1. zinc selenide (ZnSe) (space group F-43m), coherent twin boundary with (111) as the twin plane, rotational twin, 3% compressive strain normal to the plane, including the work against the corresponding constant stress: DFT-r2SCAN expansion normal to the fault 0.017 Å, step in an electron's potential energy across the fault (going towards the cation face) 0.008 eV